{"formula": "Ta3SbO8F4", "sg": "Fmmm, #69", "xc": "SevenNet-0 (machine-learned potential)", "remark": "doubtful: the cell and its end members may not have kept one structure", "enthalpy of mixing ΔH_mix from the P42/mmc end members TaO2F and SbO2F [meV per atom]": -25.82}